When an O atom (bonded to 1 In, 1 Ga and 2 Zn; 3.10 Å from the defect) at interstitial H (charge +1; as a hydroxyl; nearest metals Zn at 2.3 Å, In at 2.5 Å, Zn at 2.8 Å, In at 2.9 Å and Zn at 3.1 Å) in a-InGaZnO4 obtained at a quenching rate of 270 K ps⁻¹ is calculated with LAK on r²SCAN geometries (remark: such values missed their lab check; a learned potential made the glass), the quadrupole coupling C_Q of ¹⁷O is 3.12 MHz.